compound & case & functional & remark & quadrupole coupling C_Q of ⁶⁷Zn [MHz] \\
\hline
amorphous InGaZnO4 (cooled at 270 K/ps) & Zn atom (bonded to 4 O at 1.93 to 2.12 Å), defect-free, quenched sample 1 & HSE06 on r2SCAN geometries & such values missed their lab check; a learned potential made the glass & 21.8 \\